Simulation summary

When an F atom (bonded to Hf of the surface) of reacted F2 (split into 2 × F (on Hf)) on amorphous HfO2 with 6.7 F per nm² (coverage 0.84 per nm²) is calculated with r2SCAN ΔSCF on r2SCAN+rVV10 geometries (remark: not checked against measurements; one small patch, and a learned potential made the glass; the surface is metastable, as it has a lower form; other products may be lower), the F 1s binding energy shift relative to F bonded to F in gas-phase F2 is -7.61 eV, the F 1s initial-state shift vs F bound to F in gaseous F2 is -4.74 eV and the final-state contribution to the F 1s core-level shift relative to F bonded to F in gas-phase F2 is -2.87 eV.